First-principles data

baddeleyite-type HfO₂, silver incorporated on the hafnium sublattice (AgHf), charge +2, spin 1/2, about C1 symmetry, nucleus: Hf with 7 O at 2.02 to 2.24 Å, 2.15 Å from the atom with the most spin
functional: DD-PBE0 on HSE06 geometries
Voronoi spin population of the atom: -0.011 electrons

Nb at the Ru(0001)/bcc Ta(110) coincidence interface, substitution at the most compressed Ru site, one solute atom every 0.76 nm², surface cells coinciding 6:5, rotation angle 19.5°, Ta strained 0.2%/-1.8%
functional: DFT-r2SCAN
remark: not checked against measurements; an idealized interface, with no sites tried inside the Ta
E_seg relative to a substitutional site in bulk Ru (negative if bound): 0.01 eV

gaseous Dy(bipy)(hfac)3, from the crystal with space group P21/c, 8 formula units per primitive cell, an ordered model of a disordered crystal
functional: rev-vdW-DF2
dipole moment μ: 10.58 D
average Dy-O bond distance: 2.323 Å
average Dy-N bond distance: 2.519 Å

F-covered Ge(110) with one adatom bound to each topmost Ge, etch step (*Ge)GeF3 + HF(g) → *GeH + GeF4(g) (HF breaking the last Ge-Ge back bond; once the site has reacted with 2 F2), periodic slab with a lateral area of 1.36 nm²
functional: r²SCAN+rVV10
remark: may include the relief of strain in an etched pit; other bonds change too
change in outward dipole moment per cell after the reaction step and removal of any gaseous product, relative to the surface before the step: 0.13 e Å

otherwise clean InN(112̄0) surface, reaction NH3(g) + H* → NH2* + H2(g) (exchange with a surface group; the molecule's H atom bonds to the surface group's H atom, and the rest of the molecule stays on the surface) at a surface In atom, 1.40 nm² slab cell
functional: HSE06-D3(BJ)//r²SCAN+rVV10
remark: not checked against measurements; a higher saddle may lie on the way; a lower path may exist; the barrier may be largely the molecule's release from another site; the saddle covers only a later part of the step; the saddle covers only part of the step
ΔE‡_rev (adsorbed products): 0.09 eV

wurtzite AlN [P63mc], Co on Al's site, charge +1, spin 5/2, about C3v symmetry, nucleus: Al with 4 N at 1.88 to 1.94 Å, 3.1 Å from the atom with the most spin, mean of 3 alike
functional: DD-PBE0 on HSE06 geometries
remark: the isotropic part lacks core polarization
²⁷Al Fermi contact coupling A_iso: 1.29 MHz
²⁷Al anisotropic hyperfine constant b (A∥ = a + 2b): 0.89 MHz

amorphous Ga-Zn-O with Ga:Zn = 1:2, Ga atom (bonded to 4 O at 1.81 to 1.87 Å) (the lower in coupling of 2 such), undefected host, quenched structure no. 5
functional: DFT-r2SCAN
remark: such values missed their lab check; a learned potential made the glass
⁷¹Ga NMR quadrupolar coupling parameter C_Q: -11.5 MHz
asymmetry parameter of the nuclear quadrupole interaction: 0.87

elementary step MoOCl₄* → MoOCl₃* + Cl* on the Si termination of Mo₃Si(110) at 14.8 nm⁻² O precoverage, simulation cell of 1.35 nm² in the surface plane
functional: harmonic transition-state theory on optB88-vdW//rev-vdW-DF2
remark: the same calculation in rev-vdW-DF2 missed its lab check on clean surfaces' barriers; the surface itself rearranges; an adsorbed state may be short-lived; only a state on top of the layer, and a chemisorbed one may have been missed; it may split as it lands; the layer has a lower arrangement that the search missed; the layer rearranges into a higher form than its reference, and a lower one may exist; may be too fast, as any rise to the separated fragments isn't counted
decadic logarithm of the forward rate coefficient in s⁻¹ at 200 °C: 6.7
decadic logarithm of the forward rate coefficient in s⁻¹ at 300 °C: 7.6
decadic logarithm of the forward rate coefficient in s⁻¹ at 400 °C: 8.3

SiBr2CH3 adsorbed on Si-terminated hexagonal MoSi2(10-11)
functional: optB88-vdW//rev-vdW-DF2
remark: the same calculation in rev-vdW-DF2 missed its lab check; some starts fell apart, so it may be short-lived
formation energy with CH₄(g), SiH₄(g), HBr(g) and H₂(g) as reference species: -2.32 eV

Mg3CdTe4 [P-43m], Bi on Te's site, an ordered alloy
functional: DFT-HSE06
remark: not checked against measurements
emission FWHM at room temperature for electron capture in charge state 0: 0.38 eV

3C-SiC [F-43m], C on Si's site next to a vacancy of Si, 3C polytype, charge -1, spin 3/2, about Cs symmetry, nucleus: Si with 4 C at 1.87 to 1.91 Å, 1.89 Å from the atom with the most spin, mean of 2 alike
functional: DD-PBE0 on HSE06 geometries
Voronoi spin population of the atom: 0.009 electrons

Ru [P63/mmc], W-H pair (W on Ru's site and interstitial H), 96-site supercell
functional: RPBE on rescaled r²SCAN geometries
remark: not checked against measurements
binding energy (most stable structure identified, positive for attraction and negative for repulsion): 0.020 eV